Calculated properties

HSE06+SOC predicts that electrons in Bi2Ge3Te6 [R3m] has a highest power factor over relaxation time (300 K) of 19 ×10¹⁰ W/(m K² s), a highest power factor over relaxation time (600 K) of 26 ×10¹⁰ W/(m K² s) and a highest power factor over relaxation time (900 K) of 23 ×10¹⁰ W/(m K² s).
r2SCAN gives cubic titanium nickel antimonide (TiNiSb) [F-43m] a lowest plasmon of 15.92 eV.
r2SCAN predicts that tetragonal calcium magnesium silicide (Ca2MgSi2) [P4/mbm] has a quadrupole coupling size (Mg) of 6.97 MHz and a highest NQR line (Mg) of 2.09 MHz.
r²SCAN+SOC predicts that MnAu5Ga [Cmcm] has an orbital moments (spins along b, Mn) of -0.008 μB and an orbital moments (spins along c, Mn) of 0.005 μB.
HSE06+SOC predicts that mobile holes (h⁺) in cubic intermetallic VFeRuAl [F-43m] has a highest power factor over relaxation time (300 K) of 9.4 ×10¹⁰ W/(m K² s), a highest power factor over relaxation time (600 K) of 34 ×10¹⁰ W/(m K² s) and a highest power factor over relaxation time (900 K) of 70 ×10¹⁰ W/(m K² s).
r²SCAN+SOC predicts that monoclinic yttrium iron silicide (YFe11Si) [C2/m] has a magnetic anisotropy constant of 0.16 MJ/m³, a magnetic anisotropy energy of 0.016 meV per magnetic atom, a magnetic anisotropy field of 0.22 T, a magnetic hardness parameter of 0.24 and a bound on the energy product of 290 kJ/m³.
r²SCAN with HSE06 band edges gives O_i in double perovskite tricalcium tellurate (under the most favorable growth conditions for the defect) a formation energy with Fermi level at valence band top (charge +2) of 0.92 eV.
r2SCAN predicts that hexagonal intermetallic SrPd3AgAu [P-6m2] has a field gradient Vzz (Au) of -25.0 ×10²¹ V/m² and a field gradient's asymmetry (Au) of 0.00.
G0W0@r²SCAN, plus r²SCAN's shift by spin-orbit coupling predicts that Tl2Hg3S4 [C2/c] (on the r2SCAN+rVV10 structure) has a calculated least direct gap of 2.50 eV.
r²SCAN+rVV10 with HSE06 band edges gives the tetragonal Ca2ZnN2(001)/cubic MgAl2O4(100) interface (remark: this method missed its lab check) a valence offset (film less substrate) of 3.44 eV and a conduction offset (film less substrate) of -2.23 eV.
r2SCAN predicts that rhombohedral lithium osmate [R-3c] has a quadrupole coupling size (Os) of 62.1 MHz and a highest NQR line (Os) of 31.1 MHz.
r²SCAN+SOC gives CuCrSnSe4 [Imma] an orbital moments (spins along c, Cr) of -0.001 μB and an orbital moments (spins along a, Cr) of -0.010 μB.